DFT results

[r2SCAN] NbAlMo6 (space group P4/mmm), +4.5% biaxial strain in the (001) plane: lattice strain Δd/d_0 of the (001) planes = -4.256 %